Calculated properties

At the r²SCAN+rVV10 level, BaHgSnTe4 [I222, No. 23] shows a heat of formation of -0.7 eV/atom. According to r2SCAN, Ti2TaCN2 [Immm] has a volumetric mass density of 8.69 g/cm3, a formation energy with respect to competing phases of 73 meV per atom, a cohesive energy (E_coh) of 7.20 eV/atom and a total density of states (TDOS) at EF of 0.35 per eV per atom. According to revTPSS, CaMgCu4 [F-43m] has a volumetric mass density of 5.79 g/cm3 and a total density of states (TDOS) at EF of 0.57 per eV per atom. According to r²SCAN+rVV10, HfInBiSe [Cm, No. 8] (spin-restricted) has a heat of formation of -0.7 eV/atom. According to r2SCAN, KNbSe2 [P63/mmc, No. 194] has a heat of formation of -1.2 eV/atom. According to r²SCAN+rVV10, chromium diiodide (CrI2) [I41/amd, No. 141] has a volumetric mass density of 5.09 g/cm3, a formation energy with respect to competing phases of -19 meV per atom and a cohesive energy (E_coh) of 2.81 eV/atom. In the lab, CrI2 (phase not stated) shows a density of 5.2 g/cm³ and a cohesive energy of 2.65 eV per atom (heats of formation). At the r2SCAN level, FeAl2Sb3 [P3m1, No. 156] shows a G of 22 GPa and a Young's modulus of 57 GPa. According to r²SCANh, Mg2Pd3Ti2O12 [P-1] has a magnetic moment per atom of 0.0 Bohr magnetons per atom. At the r2SCAN level, WCr2Be4B4 [I4/mmm, No. 139] (spin-restricted) shows a mean atomic volume of 8 Å³ per atom. At the a learned potential, on a structure that the potential relaxed and DFT didn't level, Ca4P2Te [I-42d, No. 122] shows a MLIP-relaxed volume (no DFT relaxation) of 25.39 Å³ per atom, a MLIP formation energy (MLIP-relaxed structure, no DFT relaxation) of -1.443 eV/atom and a ML-potential decomposition energy (negative if stable, structure relaxed by the potential and not by DFT) of 4 meV per atom. According to r²SCAN+rVV10, Ir3Pt2P2 [P63/mmc, No. 194] has a heat of formation of -0.2 eV/atom. At the r²SCAN+rVV10 level, Cu3GaTe4 (001) [I-42m, No. 121] shows a γ_surf of 0.5 J/m2. According to r²SCAN+rVV10, MgSi2Se5 [C2/m, No. 12] has a volumetric mass density of 3.87 g/cm3, a formation energy with respect to competing phases of 46 meV per atom and a cohesive energy (E_coh) of 3.83 eV/atom. At the r²SCAN+rVV10 level, Ir2AsO5 [P2/m, No. 10] shows a volumetric mass density of 9.31 g/cm3, a formation energy with respect to competing phases of 134 meV per atom, a cohesive energy (E_coh) of 4.98 eV/atom and a total density of states (TDOS) at EF of 0.31 per eV per atom. At the r2SCAN level, Ba2NiRuTe6 [P-1, No. 2] shows a mean atomic volume of 32 Å³ per atom. According to r²SCAN+rVV10, ZrO2(CO2) [C2] has a heat of formation of -2.5 eV/atom. At the r2SCAN level, Zn3In2O4 [R-3m] shows a volumetric mass density of 6.31 g/cm3, a formation energy with respect to competing phases of 17 meV per atom, a cohesive energy (E_coh) of 3.70 eV/atom and a total density of states (TDOS) at EF of 0.08 per eV per atom. At the r2SCAN level, Ca2YFe4Cu2Ge6 [I4/mmm, No. 139] shows a volumetric mass density of 6.22 g/cm3, a formation energy with respect to competing phases of 45 meV per atom, a cohesive energy (E_coh) of 4.25 eV/atom and a total density of states (TDOS) at EF of 0.54 per eV per atom. At the r2SCAN level, CuGaO3 [C2/m, No. 12] shows a calculated min. direct gap of 0.75 eV. According to r2SCAN, MnCo7Ga3Al3 [R3] has a G of 90 GPa and a Young's modulus of 229 GPa. According to diffusion Monte Carlo on cohesion (with LDA's fixed nodes), K4(OCN)Br3 [Pnma, No. 62] has an atomisation energy per atom calculated with diffusion QMC of 3.91 eV/atom. According to r2SCAN, Sr5P2O2 [Cmcm, No. 63] has a calculated energy gap of 1.5 eV. According to r²SCAN+rVV10, Cs6GaBi3 [P21/m, No. 11] has a formation energy with respect to competing phases of -40 meV per atom. According to r2SCAN, Ba2MgC6O6N6 (0001) [R-3, No. 148] has an ionization energy of 5.3 eV. According to r2SCAN, MgAu3Al5 [P4/nmm, No. 129] has a volumetric mass density of 7.54 g/cm3, a formation energy with respect to competing phases of 44 meV per atom, a cohesive energy (E_coh) of 3.77 eV/atom and a total density of states (TDOS) at EF of 0.30 per eV per atom. According to r²SCAN+U, BaNi2TiO6 [C2/m, No. 12] has a mean atomic volume of 12 Å³ per atom. At the r2SCAN level, K5SiN3 [P21/m, No. 11] shows a magnetic moment per atom of 0.0 Bohr magnetons per atom. At the r2SCAN level, the (001) surface of Sm2Co2Si2B [C2/m] (no spin) shows a γ_surf of 1.2 J/m2. At the HSE06 level, Ca3LaAs3 [R3c, No. 161] shows a calculated energy gap of 1.0 eV. According to r2SCAN, Co4Sn5 [Pnma, No. 62] has a heat of formation of 0.1 eV/atom. At the r2SCAN level, Fe8VS8 [Fm-3m, No. 225] shows a magnetic moment per atom of 0.0 Bohr magnetons per atom. According to r2SCAN, Sc2Ta2N [I4122, No. 98] has a heat of formation of -0.4 eV/atom.